First-principles data

formula & space group & case & theory & result \\
\hline
intermetallic MnNi$_2$Al$_3$ (110) & P4/mmm, no. 123 & 5.9 Å film & GGA-PBEsol & net magnetic moment μ 0.44 Bohr magnetons per atom \\
Cd2Zn2S3Te & R3m & - & GGA-PBEsol & bulk modulus B$_0$ 59 GPa \\